{"compound": "amorphous InGaZnO4 of low density (4.75 g/cm³)", "system": "O atom (bonded to 2 In and 1 Zn; 2.90 Å from the defect) at an O vacancy holding one H (charge +1; as H on metal; the missing O was bonded to 2 In, 1 Ga and 1 Zn; nearest metals Zn at 2.1 Å, Ga at 2.2 Å, In at 2.6 Å, In at 2.7 Å and Ga at 3.3 Å)", "method": "LAK on r2SCAN geometries", "remark": "such values missed their lab check; a learned potential made the glass; the sign means little, as η is near 1", "electric quadrupole coupling constant C_Q of the O-17 nucleus [MHz]": 4.97}